Relaxed structures from a DFT study of Sc on Ga's site in InGaAs2 (P-4m2); In and Ga in alternate (001) planes (the real alloy is mostly random)

They can include metastable forms, forms that only their symmetry keeps from distorting, and reference structures, such as a clean host or a free molecule. Many lattices were held, and may come from another functional. Learned potentials proposed many of the starting structures, and made any amorphous part.

A supercell with the defect (108 As, 53 Ga, 54 In and 1 Sc atoms), relaxed in r2SCAN:
216
Lattice="12.459 -12.459 0 12.459 12.459 0 0 0 17.7673" pbc="T T T"
As 12.322 -10.376 1.56
As 8.303 -6.225 1.609
As 12.459 -6.218 1.611
As 16.612 -6.218 1.611
As 4.153 -2.083 1.611
As 8.308 -2.075 1.609
As 12.459 -2.068 1.606
As 16.612 -2.068 1.606
As 20.763 -2.075 1.609
As 4.289 2.082 1.56
As 8.361 2.079 1.602
As 12.473 2.079 1.602
As 16.598 2.079 1.602
As 20.709 2.079 1.602
As 8.309 6.234 1.609
As 12.459 6.226 1.605
As 16.612 6.226 1.605
As 12.459 10.377 1.611
Ga 10.38 -6.23 2.961
Ga 14.535 -6.157 2.972
Ga 6.232 -2.083 2.961
Ga 10.385 -2.077 2.961
Ga 18.686 -2.077 2.961
Ga 14.535 -2.049 2.958
Sc 2.076 2.066 2.955
Ga 6.307 2.074 2.952
Ga 10.414 2.073 2.965
Ga 14.535 2.073 2.961
Ga 18.657 2.073 2.965
Ga 22.763 2.074 2.952
Ga 6.232 6.229 2.961
Ga 10.386 6.223 2.961
Ga 14.535 6.194 2.957
Ga 18.685 6.223 2.961
Ga 14.536 10.301 2.972
Ga 10.38 10.377 2.961
As 10.374 -8.308 4.313
As 6.231 -4.158 4.315
As 10.38 -4.153 4.315
As 18.691 -4.153 4.314
As 14.535 -4.101 4.321
As 6.238 -0.002 4.313
As 10.389 -0.002 4.319
As 14.535 0.012 4.32
As 18.682 -0.002 4.318
As 22.833 -0.002 4.313
As 14.535 4.136 4.32
As 6.239 4.151 4.313
As 10.389 4.15 4.318
As 18.682 4.15 4.318
As 14.535 8.247 4.322
As 10.38 8.301 4.315
As 14.536 -8.18 4.356
As 2.077 -0.14 4.365
In 8.302 -8.301 5.925
In 12.446 -8.278 5.936
In 16.625 -8.278 5.936
In 4.157 -4.158 5.925
In 8.306 -4.151 5.926
In 12.455 -4.144 5.925
In 16.615 -4.144 5.925
In 4.169 -0.023 5.937
In 8.31 0 5.925
In 12.46 0.002 5.929
In 16.611 0.002 5.929
In 20.761 0 5.925
In 8.31 4.158 5.926
In 12.46 4.155 5.929
In 16.611 4.155 5.929
In 8.306 8.308 5.926
In 12.455 8.301 5.924
In 12.443 12.436 5.938
As 12.461 -10.38 7.517
As 8.304 -6.226 7.535
As 12.449 -6.212 7.544
As 16.622 -6.212 7.544
As 4.163 -2.09 7.545
As 8.308 -2.076 7.535
As 12.459 -2.072 7.537
As 16.612 -2.072 7.536
As 20.763 -2.076 7.535
As 4.151 2.079 7.517
As 8.307 2.079 7.531
As 12.459 2.078 7.535
As 16.612 2.078 7.535
As 20.764 2.079 7.531
As 8.308 6.233 7.535
As 12.459 6.229 7.537
As 16.612 6.229 7.537
As 12.449 10.369 7.545
Ga 10.386 -10.385 8.877
Ga 10.377 -6.226 8.893
Ga 14.535 -6.231 8.886
Ga 6.236 -2.086 8.893
Ga 10.383 -2.078 8.888
Ga 14.536 -2.08 8.887
Ga 18.687 -2.078 8.888
Ga 2.077 2.073 8.876
Ga 6.226 2.074 8.878
Ga 10.382 2.073 8.885
Ga 14.536 2.073 8.887
Ga 18.689 2.073 8.885
Ga 6.235 6.233 8.893
Ga 10.383 6.225 8.888
Ga 14.535 6.226 8.888
Ga 18.688 6.225 8.888
Ga 10.376 10.373 8.893
Ga 14.535 10.378 8.886
As 10.385 -8.309 10.235
As 14.535 -8.31 10.234
As 6.229 -4.16 10.244
As 10.382 -4.151 10.245
As 14.535 -4.155 10.24
As 18.689 -4.151 10.244
As 2.077 0 10.234
As 6.227 -0.001 10.235
As 10.382 -0.001 10.239
As 14.536 -0.002 10.239
As 18.689 -0.001 10.239
As 22.844 -0.001 10.235
As 6.227 4.15 10.235
As 10.382 4.149 10.239
As 18.689 4.149 10.238
As 14.536 4.15 10.239
As 10.383 8.299 10.244
As 14.535 8.304 10.24
In 12.46 -12.456 11.845
In 8.308 -8.306 11.841
In 12.46 -8.304 11.845
In 16.611 -8.304 11.845
In 8.305 -4.151 11.844
In 12.46 -4.152 11.848
In 16.611 -4.153 11.848
In 4.151 -4.148 11.849
In 4.152 0.003 11.845
In 8.304 0.004 11.842
In 12.459 0.002 11.845
In 16.612 0.002 11.845
In 20.767 0.004 11.842
In 8.304 4.153 11.842
In 12.459 4.155 11.845
In 16.612 4.155 11.845
In 8.306 8.308 11.844
In 12.461 8.311 11.849
As 8.301 -6.227 13.446
As 8.311 -2.075 13.446
As 20.76 -2.075 13.446
As 8.311 6.232 13.446
As 12.461 -10.38 13.456
As 12.46 -6.229 13.456
As 16.611 -6.229 13.456
As 4.151 -2.072 13.456
As 12.46 -2.074 13.453
As 16.61 -2.074 13.453
As 4.151 2.079 13.456
As 8.306 2.079 13.451
As 12.46 2.079 13.452
As 16.612 2.079 13.452
As 20.765 2.079 13.451
As 12.46 6.233 13.453
As 16.61 6.233 13.453
As 12.46 10.387 13.456
Ga 10.376 -6.225 14.795
Ga 14.535 -6.235 14.812
Ga 2.076 -2.075 14.813
Ga 6.237 -2.086 14.796
Ga 10.384 -2.078 14.802
Ga 14.535 -2.08 14.804
Ga 18.687 -2.078 14.802
Ga 2.077 2.074 14.813
Ga 6.23 2.074 14.804
Ga 10.383 2.074 14.802
Ga 14.536 2.074 14.803
Ga 18.688 2.074 14.802
Ga 22.841 2.074 14.804
Ga 6.236 6.234 14.796
Ga 10.384 6.226 14.802
Ga 14.535 6.228 14.805
Ga 18.686 6.226 14.802
Ga 10.375 10.374 14.796
As 10.366 -8.297 16.145
As 6.245 -0.013 16.145
As 22.826 -0.013 16.145
As 6.246 4.162 16.145
As 14.536 -8.311 16.173
As 6.23 -4.157 16.156
As 10.382 -4.153 16.155
As 14.535 -4.155 16.159
As 18.689 -4.153 16.155
As 2.076 0.001 16.175
As 10.384 -0.001 16.154
As 14.536 -0.002 16.155
As 18.687 -0.001 16.154
As 10.384 4.151 16.154
As 14.535 4.152 16.155
As 18.687 4.151 16.154
As 10.381 8.302 16.156
As 14.535 8.303 16.16
In 8.299 -8.299 17.765
In 12.432 -8.287 17.751
In 4.155 -4.154 17.765
In 8.306 -4.15 17.764
In 20.765 -4.15 17.764
In 12.456 -4.146 17.765
In 16.615 -4.147 17.765
In 4.18 -0.012 17.753
In 8.312 -0.001 17.765
In 12.459 0.003 17.761
In 16.612 0.003 17.761
In 20.759 -0.001 17.765
In 24.891 -0.011 17.753
In 4.18 4.172 17.752
In 8.313 4.16 17.765
In 12.459 4.155 17.761
In 16.611 4.154 17.761
In 12.456 8.305 17.765
